According to r²SCAN+rVV10, the (100) surface of BaTeS3 (space group Pnma) (outermost layer Te, subsurface 3 S) has a Δz of surface Te (positive away from the slab center) of -0.07 angstrom. According to r²SCAN+rVV10, the (11-20) surface of ordered GeTe0.25Se0.75 (space group R3m) (outermost layer a half layer of Ge2Se2, subsurface Ge2TeSe) has a Δz of surface Ge (positive away from the slab center) of -0.08 angstrom and a Δz of surface Se (positive away from the slab center) of -0.16 angstrom. According to r²SCAN+rVV10, the (10-1) surface of Sb2Te3 (antimony tritelluride) (space group C2/m) (outermost layer Te, subsurface Sb) has a Δz of surface Te (positive away from the slab center) of -0.13 angstrom. At the r²SCAN+rVV10 level, the (111) surface of AlBa3O (space group Pm-3m) (outermost layer a half layer of O, subsurface Ba3Al) shows a Δz of surface O (positive away from the slab center) of -0.59 angstrom. According to r²SCAN+U, the (110) surface of inverse spinel nickel gallium oxide (space group P4_122) (outermost layer a half layer of Ga, subsurface NiGaO4, Ga, NiGaO4, Ga, NiGaO4 and Ga) has a Δz of surface Ga (positive away from the slab center) of -0.82 angstrom. At the r2SCAN level, the (001) surface of PtMgSr (space group Pnma) (outermost layer Sr, subsurface Pt) shows a Δz of surface Sr (positive away from the slab center) of 0.07 angstrom. According to r²SCAN+U+rVV10, the (100) surface of Cr2XeF10 (space group P-1) (outermost layer F, subsurface XeF) has a Δz of surface F (positive away from the slab center) of -0.07 angstrom. At the r2SCAN level, the (100) surface of PtSbS (space group P2_13) (outermost layer SbS, subsurface Pt) shows a Δz of surface S (positive away from the slab center) of -0.09 angstrom and a Δz of surface Sb (positive away from the slab center) of 0.09 angstrom.